- the reaction MoO2Br2* → MoO2Br* + Br* on Mo(110) precovered with 10.7 NH per nm², 1.12 nm² cell: harmonic transition-state theory on r2SCAN+rVV10//rev-vdW-DF2 (remark: the same calculation in rev-vdW-DF2 missed its lab check on clean surfaces' barriers; the barrier may be far too high, as the path may not begin at the reactant's lowest pose; the saddle has no imaginary mode on a rigid slab; the layer rearranges into a higher form than its reference, and a lower one may exist; may be too fast, as any rise to the separated fragments isn't counted) log10 γ (reaction probability per gas-phase collision with the surface, no blocking by the layer, 300 °C) 0.0
- CH₃CH₂OH(ad) → CH₂CH₂OH(ad) + H(ad) on EtCp/Ru(0001) (EtCp precoverage 1.9 × 10¹⁴ cm⁻²), surface cell area 1.59 nm²: harmonic transition-state theory on rev-vdW-DF2 (remark: this method missed its lab check on clean surfaces' barriers; any barrier to entering the layer is left out) log10 γ (reaction probability per gas-phase collision with the surface, no blocking by the layer, 300 °C) -6.0